According to rev-vdW-DF2, the band of the bend of OH bonded to Si (the higher in wavenumber of 2 such; one mode per cell) at the reacting site after the step O-Ru(EtCp)* + N2H4 → O-Ru(NHNH2)* + EtCpH (earlier: Ru(EtCp)(dmpd) binds at O-H and loses dmpd as Hdmpd; dmpd = 2,4-dimethylpentadienyl) on OH-terminated α-cristobalite SiO2(101) with 4.9 single Si-OH groups per nm² (1.6 nm² cell) (remark: not checked against measurements; the product may have lower forms) has an integrated IR absorption intensity per cell, polarised along the surface normal of 14 km/mol. At the DFT-PBEsol level, the band of the Si-C stretch of CH3 bonded to Si (one mode per cell) at the reacting site after the step Ga(CH3)3(g) → Ga(CH3)2* + CH3* (at two bonded surface atoms (bare Si and bare Si)) on otherwise H-covered Si(110) (1.3 nm² cell) (remark: not checked against measurements; the product may have lower forms) shows an integrated IR absorption intensity per cell, polarised along the surface normal of 0.3 km/mol.